{"compound": "strontium gallate", "space_group": "P21/c, #14", "system": "(001) surface, terminated by 3 O over O", "method": "r2SCAN", "surface formation energy [J/m2]": 1.39}
{"compound": "rubidium magnesium phosphate", "space_group": "Pnma, #62", "system": "(001) surface, terminated by O over Rb", "method": "r2SCAN", "surface formation energy [J/m2]": 0.49}
{"compound": "α-silver(II) fluoride", "space_group": "Pbca, #61", "system": "(100) surface, terminated by a half layer of F over a half layer of Ag, F, a half layer of F and Ag", "method": "r2SCAN", "Δz of surface F (positive away from the slab center) [Å]": -2.52}
{"compound": "1T-HfS2", "space_group": "P-3m1", "system": "interstitial S, in the growth that favours it most", "method": "r²SCAN+rVV10 with HSE06 band edges", "defect formation energy with EF halfway between the VBM and CBM [eV]": 1.53}
{"compound": "LuBiO3", "space_group": "C2/c, #15", "system": "interstitial H atom", "method": "r²SCAN with HSE06 band edges", "(−/+) thermodynamic transition level above the valence band edge [eV]": 3.09, "(−/+) thermodynamic transition level below the conduction band edge [eV]": 1.01}
{"compound": "Ba6Os2ON6", "space_group": "R-3, #148", "system": "(10-11) surface, terminated by N over Ba and OsN", "method": "r2SCAN", "work function φ [eV]": 1.75}
{"compound": "YMoB4", "space_group": "Pbam, #55", "system": "(010) surface, terminated by B over B and Y, from the bulk band edges", "method": "r2SCAN", "electron affinity χ [eV]": 4.08}
{"compound": "CaPdF6", "space_group": "R-3, #148", "system": "(01-12) surface, terminated by F over 2 F", "method": "r2SCAN", "surface formation energy [J/m2]": 0.36}
{"compound": "monoclinic zirconia", "system": "interstitial F atom", "method": "PBE0", "remark": "the host may rearrange around F_i(0); F_i can rearrange into a lower defect", "(−/0) thermodynamic transition level above the valence band edge [eV]": 1.68}
{"compound": "magnesium phosphide", "space_group": "Ia-3, #206", "system": "(211) surface, terminated by a half layer of Mg2P2 over MgP, from the bulk band edges", "method": "HSE06", "electron affinity χ [eV]": 3.61}
{"compound": "zinc-blende gallium arsenide", "system": "Ga–In defect pair (Ga(As)–In(Ga))", "method": "HSE06", "pairing energy for EF at the VBM (positive means attraction) [eV]": 0.07, "pairing energy for EF at midgap (positive means attraction) [eV]": 0.09, "pairing energy for EF at the CBM (positive means attraction) [eV]": -0.11, "pairing energy for neutral pair from neutral constituents (positive means attraction) [eV]": 0.16}
{"compound": "Ti2W5", "space_group": "R-3m, #166", "system": "(0001) surface, terminated by W over W and W", "method": "r2SCAN", "work function φ [eV]": 4.40}